Computed values

PET-OMat-S (machine-learned potential) run on FeCo (space group P2/c) finished: ΔHf = 0.00 eV atom⁻¹
SevenNet-0 (machine-learned potential) run on SnCdO2 (space group P4/nmm) (remark: doubtful: it includes the strain energy of another functional's geometry) finished: ΔHf = -0.99 eV atom⁻¹
revTPSS run on Al2NiCo (space group P4/mmm) (remark: doubtful: it includes the strain energy of another functional's geometry) finished: ΔHf = -0.62 eV atom⁻¹
AM05 run on HfZr4TiN6 (space group Pm) (remark: doubtful: it includes the strain energy of another functional's geometry) finished: ΔHf = -2.03 eV atom⁻¹
MACE-MPA-0 (machine-learned potential) run on Ta2LiCsO6 (space group Amm2) finished: ΔHf = -2.67 eV atom⁻¹
LDA run on ordered Sc0.5Al0.5N (space group Pna21) (remark: doubtful: it relaxed to a cell whose proportions differ from the given one's by over 8%) finished: ΔHf = -1.90 eV atom⁻¹
MACE-MPA-0 (machine-learned potential) run on SnGe3 (space group P-6m2) finished: ΔHf = 0.04 eV atom⁻¹
PBE+U run on FeNiBaF7 (space group C2) finished: ΔHf = -3.05 eV atom⁻¹
LDA run on 2H-CuGaO2 (space group P63/mmc) (remark: doubtful: it includes the strain energy of another functional's geometry) finished: ΔHf = -1.57 eV atom⁻¹
PBEsol run on Pb2Hg2Se3Te (space group Pm) finished: ΔHf = -0.28 eV atom⁻¹
PBE run on NiFe3Sc2Si4 (space group Pma2) finished: ΔHf = -0.71 eV atom⁻¹
PBE run on half-Heusler titanium nickel stannide (space group F-43m) finished: ΔHf = -0.54 eV atom⁻¹